Crystal & Space group & Method & Result \\
\hline
V12CrGa3 & Pmmm & DFT-r2SCAN & mean Bader charge (V) 0.36 e; mean Bader charge (Cr) -0.78 e; mean Bader charge (Ga) -1.18 e \\
IrSb3 & Im-3 & DFT-r2SCAN & mean Bader charge (Ir) -0.86 e; mean Bader charge (Sb) 0.29 e \\
Ti$_{2}$Ru$_{4}$Ga$_{3}$ & P$\bar{3}$m1, trigonal & DFT-r2SCAN & mean Bader charge (Ti) 1.43 e; mean Bader charge (Ru) -0.88 e; mean Bader charge (Ga) 0.22 e \\
Ca$_{3}$Zn & Pnma, orthorhombic & DFT-r2SCAN & mean Bader charge (Ca) 1.07 e; mean Bader charge (Zn) -3.22 e \\
BaFe(PO$_{4}$)F$_{2}$ & P2$_{1}$/c, monoclinic & r²SCAN+U & mean Bader charge (Ba) 1.72 e; mean Bader charge (Fe) 2.09 e; mean Bader charge (P) 3.87 e; mean Bader charge (O) -1.53 e; mean Bader charge (F) -0.78 e \\
HfNbAl4 & F-43m & DFT-r2SCAN & mean Bader charge (Hf) 1.06 e; mean Bader charge (Nb) 0.16 e; mean Bader charge (Al) -0.30 e \\
Er$_{2}$Ni$_{21}$B$_{6}$ & Fm$\bar{3}$m, cubic & DFT-r2SCAN & mean Bader charge (Er) 1.48 e; mean Bader charge (Ni) -0.05 e; mean Bader charge (B) -0.31 e \\
MgPd2Bi & Fm-3m & DFT-r2SCAN & mean Bader charge (Mg) 1.61 e; mean Bader charge (Pd) -0.87 e; mean Bader charge (Bi) 0.14 e \\